Mn3Ga2Al2, thin film exposing the (100) face, film thickness ~8 Å, plane indexed on the ordered lattice, Sn replacing the outermost Al atoms / PBEsol+DMFT / largest lasting moment of a d shell in the paramagnet 3.081 μB / largest instantaneous moment of a d shell 3.316 μB
AgCo2GaF8 [Cmmm, orthorhombic], neutral hydrogen interstitial defect, 24-site supercell / PBEsol+DMFT (remark: not the ground state) / largest lasting moment of a d shell in the paramagnet 2.945 μB / largest instantaneous moment of a d shell 2.955 μB
Y3Mn2Ge7 [P2/m, monoclinic], neutral germanium vacancy (site 3 of 4), 24-site supercell / PBEsol+DMFT / largest lasting moment of a d shell in the paramagnet 1.562 μB / largest instantaneous moment of a d shell 2.472 μB
stannite Cu2ZnSiTe4, nickel dopant on a silicon site, 1/4 substitution / PBEsol+DMFT / largest lasting moment of a d shell in the paramagnet 0.256 μB / largest instantaneous moment of a d shell 0.981 μB
La2NiPtO6 [C2/m], Cu substituting for Ni, 1 in 4 / PBEsol+DMFT (remark: not the ground state) / largest lasting moment of a d shell in the paramagnet 1.807 μB / largest instantaneous moment of a d shell 1.867 μB
V12MoW [P-1, triclinic] / PBEsol+DMFT / largest lasting moment of a d shell in the paramagnet 0.309 μB / largest instantaneous moment of a d shell 1.910 μB / mass enhancement of the quasiparticles 1.317
MnSn4 [Fmmm, orthorhombic] / PBEsol+DMFT / largest lasting moment of a d shell in the paramagnet 2.554 μB / largest instantaneous moment of a d shell 2.913 μB
TiFe3Al2 [P4/mmm] / PBEsol+DMFT / largest lasting moment of a d shell in the paramagnet 0.807 μB / largest instantaneous moment of a d shell 1.804 μB / mass enhancement of the quasiparticles 1.712
Nb2RuAl3 [P63/mmc], (10-10) surface, 4.5 Å film / PBEsol+DMFT / largest lasting moment of a d shell in the paramagnet 0.089 μB / largest instantaneous moment of a d shell 1.743 μB / mass enhancement of the quasiparticles 1.108
Ni2PbPtO6 [R3, rhombohedral], neutral lithium interstitial defect, 40-site supercell / PBEsol+DMFT / largest lasting moment of a d shell in the paramagnet 1.810 μB / largest instantaneous moment of a d shell 1.872 μB
K2TiRuO6 [Fm-3m], neutral Ru-on-Ti antisite, 40-atom cell / PBEsol+DMFT / largest lasting moment of a d shell in the paramagnet 0.755 μB / largest instantaneous moment of a d shell 1.836 μB
Ba3YFe2O9 [P-3m1, trigonal], neutral barium vacancy (site 2 of 2), 30-site supercell / PBEsol+DMFT / largest lasting moment of a d shell in the paramagnet 2.987 μB / largest instantaneous moment of a d shell 3.239 μB